Simulation summary

Q: What does HSE06 (partly with r²SCAN force constants) + T-matrix and Boltzmann transport give for W on Ga's site in ZnInGaO4 in R3m (ordered model, charge +3, no free-carrier scattering, 1e20 defects/cm³) (remark: the same calculation in r2SCAN missed its lab check on dopants that give free carriers; the defect's scattering is probably a little low; the real, disordered material conducts heat much less well)?
A: The mean phonon-defect scattering rate τ⁻¹ at a frequency of 0.5 THz is 0.046 ns⁻¹, the mean phonon-defect scattering rate τ⁻¹ at a frequency of 1 THz is 0.79 ns⁻¹, the mean phonon-defect scattering rate τ⁻¹ at a frequency of 1.5 THz is 5.1 ns⁻¹, the mean phonon-defect scattering rate τ⁻¹ at a frequency of 2 THz is 29 ns⁻¹, the mean phonon-defect scattering rate τ⁻¹ at a frequency of 3 THz is 72 ns⁻¹ and the mean phonon-defect scattering rate τ⁻¹ at a frequency of 4 THz is 91 ns⁻¹.

Task: estimate the PBEsol (partly with r²SCAN force constants) + T-matrix and Boltzmann transport result for a B dopant on a Sn site in rutile SnO2 in No. 136 (charge -1, B relaxed off the site, like an interstitial beside a vacancy, no free-carrier scattering, 1e20 defects/cm³) (remark: the same calculation in r2SCAN missed its lab check on dopants that give free carriers; the defect's scattering is probably a little low).
Answer: mean phonon-defect scattering rate τ⁻¹ at a frequency of 1.5 THz 5.2 ns⁻¹, mean phonon-defect scattering rate τ⁻¹ at a frequency of 2 THz 20 ns⁻¹, mean phonon-defect scattering rate τ⁻¹ at a frequency of 3 THz 100 ns⁻¹, mean phonon-defect scattering rate τ⁻¹ at a frequency of 4 THz 150 ns⁻¹, mean phonon-defect scattering rate τ⁻¹ at a frequency of 6 THz 140 ns⁻¹ and mean phonon-defect scattering rate τ⁻¹ at a frequency of 8 THz 150 ns⁻¹

Task: estimate the PBEsol (partly with r²SCAN force constants) + T-matrix and Boltzmann transport result for a C dopant on a Zn site in ZnO (charge +2, C relaxed off the site, no free-carrier scattering, 1e20 defects/cm³) (remark: the same calculation in r2SCAN missed its lab check on dopants that give free carriers; the defect's scattering is probably a little low; the longest shear waves are probably too slow; rough, as an atom is too loosely held to be harmonic).
Answer: mean phonon-defect scattering rate τ⁻¹ at a frequency of 0.5 THz 0.47 ns⁻¹ and mean phonon-defect scattering rate τ⁻¹ at a frequency of 1 THz 19 ns⁻¹

Q: What does PBEsol (partly with r²SCAN force constants) + T-matrix and Boltzmann transport give for interstitial N in zinc-blende GeSi in F-43m (ordered model, charge -1, no free-carrier scattering, 1e20 defects/cm³) (remark: the same calculation in r2SCAN missed its lab check on dopants that give free carriers; from a small supercell, whose images affect the defect strongly; the real, disordered material conducts heat much less well)?
A: The mean phonon-defect scattering rate τ⁻¹ at a frequency of 0.5 THz is 0.050 ns⁻¹, the mean phonon-defect scattering rate τ⁻¹ at a frequency of 1 THz is 1.1 ns⁻¹, the mean phonon-defect scattering rate τ⁻¹ at a frequency of 1.5 THz is 16 ns⁻¹, the mean phonon-defect scattering rate τ⁻¹ at a frequency of 2 THz is 120 ns⁻¹, the mean phonon-defect scattering rate τ⁻¹ at a frequency of 3 THz is 73 ns⁻¹ and the mean phonon-defect scattering rate τ⁻¹ at a frequency of 4 THz is 61 ns⁻¹.

Q: What does HSE06 (partly with r²SCAN force constants) + T-matrix and Boltzmann transport give for Cr at a substitutional site in Si (neutral, 2 unpaired electrons, 1e20 defects/cm³) (remark: the same calculation in r2SCAN missed its lab check; leaves out scattering by the defect's spin or reorientation; from a small supercell, whose images affect the defect strongly)?
A: The mean phonon-defect scattering rate τ⁻¹ at a frequency of 1 THz is 0.22 ns⁻¹, the mean phonon-defect scattering rate τ⁻¹ at a frequency of 1.5 THz is 1.4 ns⁻¹, the mean phonon-defect scattering rate τ⁻¹ at a frequency of 2 THz is 8.4 ns⁻¹, the mean phonon-defect scattering rate τ⁻¹ at a frequency of 3 THz is 110 ns⁻¹, the mean phonon-defect scattering rate τ⁻¹ at a frequency of 4 THz is 150 ns⁻¹ and the mean phonon-defect scattering rate τ⁻¹ at a frequency of 6 THz is 110 ns⁻¹.

Task: estimate the r²SCAN + T-matrix and Boltzmann transport result for Ru on C's site in 3C-SiC in F-43m (neutral, 1e20 defects/cm³) (remark: this method missed its lab check).
Answer: mean phonon-defect scattering rate τ⁻¹ at a frequency of 2 THz 1.8 ns⁻¹, mean phonon-defect scattering rate τ⁻¹ at a frequency of 3 THz 160 ns⁻¹, mean phonon-defect scattering rate τ⁻¹ at a frequency of 4 THz 96 ns⁻¹, mean phonon-defect scattering rate τ⁻¹ at a frequency of 6 THz 40 ns⁻¹, mean phonon-defect scattering rate τ⁻¹ at a frequency of 8 THz 130 ns⁻¹ and mean phonon-defect scattering rate τ⁻¹ at a frequency of 12 THz 120 ns⁻¹

Task: estimate the PBEsol (partly with r²SCAN force constants) + T-matrix and Boltzmann transport result for a Ba dopant on a Ga site in GaAs (charge -1, Ba relaxed off the site, no free-carrier scattering, 1e20 defects/cm³) (remark: the same calculation in r2SCAN missed its lab check on dopants that give free carriers; the defect's scattering is probably a little low; from a small supercell, whose images affect the defect strongly; rough, as an atom is too loosely held to be harmonic).
Answer: mean phonon-defect scattering rate τ⁻¹ at a frequency of 0.5 THz 150 ns⁻¹, mean phonon-defect scattering rate τ⁻¹ at a frequency of 1 THz 12 ns⁻¹, mean phonon-defect scattering rate τ⁻¹ at a frequency of 1.5 THz 110 ns⁻¹, mean phonon-defect scattering rate τ⁻¹ at a frequency of 2 THz 92 ns⁻¹, mean phonon-defect scattering rate τ⁻¹ at a frequency of 3 THz 69 ns⁻¹ and mean phonon-defect scattering rate τ⁻¹ at a frequency of 4 THz 90 ns⁻¹

Q: What does r²SCAN + T-matrix and Boltzmann transport give for a Cu dopant on a Ga site in GaP (charge -2, no free-carrier scattering, 1e20 defects/cm³) (remark: this method missed its lab check on dopants that give free carriers; the defect's scattering is probably a little low; the change in the bonds probably reaches beyond the atoms calculated)?
A: The mean phonon-defect scattering rate τ⁻¹ at a frequency of 0.5 THz is 0.0027 ns⁻¹, the mean phonon-defect scattering rate τ⁻¹ at a frequency of 1 THz is 0.044 ns⁻¹, the mean phonon-defect scattering rate τ⁻¹ at a frequency of 1.5 THz is 0.26 ns⁻¹, the mean phonon-defect scattering rate τ⁻¹ at a frequency of 2 THz is 1.2 ns⁻¹ and the mean phonon-defect scattering rate τ⁻¹ at a frequency of 3 THz is 10 ns⁻¹.

Q: What does PBEsol (partly with r²SCAN force constants) + T-matrix and Boltzmann transport give for interstitial Zn in wurtzite GaN in P63mc (charge +2, no free-carrier scattering, 1e20 defects/cm³) (remark: the same calculation in r2SCAN missed its lab check on dopants that give free carriers; the defect's scattering is probably a little low)?
A: The mean phonon-defect scattering rate τ⁻¹ at a frequency of 1 THz is 0.13 ns⁻¹, the mean phonon-defect scattering rate τ⁻¹ at a frequency of 1.5 THz is 0.88 ns⁻¹, the mean phonon-defect scattering rate τ⁻¹ at a frequency of 2 THz is 4.2 ns⁻¹, the mean phonon-defect scattering rate τ⁻¹ at a frequency of 3 THz is 120 ns⁻¹, the mean phonon-defect scattering rate τ⁻¹ at a frequency of 4 THz is 100 ns⁻¹ and the mean phonon-defect scattering rate τ⁻¹ at a frequency of 6 THz is 110 ns⁻¹.

Q: What does r²SCAN + T-matrix and Boltzmann transport give for a Mo dopant on a B site in zinc-blende BP in No. 216 (charge +1, 2 unpaired electrons, no free-carrier scattering, 1e20 defects/cm³) (remark: this method missed its lab check on dopants that give free carriers; leaves out scattering by the defect's spin or reorientation)?
A: The mean phonon-defect scattering rate τ⁻¹ at a frequency of 1.5 THz is 0.59 ns⁻¹, the mean phonon-defect scattering rate τ⁻¹ at a frequency of 2 THz is 2.8 ns⁻¹, the mean phonon-defect scattering rate τ⁻¹ at a frequency of 3 THz is 320 ns⁻¹, the mean phonon-defect scattering rate τ⁻¹ at a frequency of 4 THz is 95 ns⁻¹, the mean phonon-defect scattering rate τ⁻¹ at a frequency of 6 THz is 98 ns⁻¹ and the mean phonon-defect scattering rate τ⁻¹ at a frequency of 8 THz is 170 ns⁻¹.

Q: What does PBEsol (partly with r²SCAN force constants) + T-matrix and Boltzmann transport give for B on Be's site in wurtzite BeO in P63mc (charge -1, B relaxed off the site, no free-carrier scattering, 1e20 defects/cm³) (remark: the same calculation in r2SCAN missed its lab check on dopants that give free carriers; the defect's scattering is probably a little low)?
A: The mean phonon-defect scattering rate τ⁻¹ at a frequency of 3 THz is 4.9 ns⁻¹, the mean phonon-defect scattering rate τ⁻¹ at a frequency of 4 THz is 27 ns⁻¹, the mean phonon-defect scattering rate τ⁻¹ at a frequency of 6 THz is 150 ns⁻¹, the mean phonon-defect scattering rate τ⁻¹ at a frequency of 8 THz is 130 ns⁻¹, the mean phonon-defect scattering rate τ⁻¹ at a frequency of 12 THz is 160 ns⁻¹ and the mean phonon-defect scattering rate τ⁻¹ at a frequency of 16 THz is 160 ns⁻¹.

Q: What does HSE06 (partly with r²SCAN force constants) + T-matrix and Boltzmann transport give for a C dopant on a N site in AlN (charge -1, no free-carrier scattering, 1e20 defects/cm³) (remark: the same calculation in r2SCAN missed its lab check on dopants that give free carriers; the defect's scattering is probably a little low; the change in the bonds probably reaches beyond the atoms calculated)?
A: The mean phonon-defect scattering rate τ⁻¹ at a frequency of 2 THz is 0.046 ns⁻¹, the mean phonon-defect scattering rate τ⁻¹ at a frequency of 3 THz is 0.28 ns⁻¹, the mean phonon-defect scattering rate τ⁻¹ at a frequency of 4 THz is 1.0 ns⁻¹, the mean phonon-defect scattering rate τ⁻¹ at a frequency of 6 THz is 9.2 ns⁻¹, the mean phonon-defect scattering rate τ⁻¹ at a frequency of 8 THz is 26 ns⁻¹ and the mean phonon-defect scattering rate τ⁻¹ at a frequency of 12 THz is 11 ns⁻¹.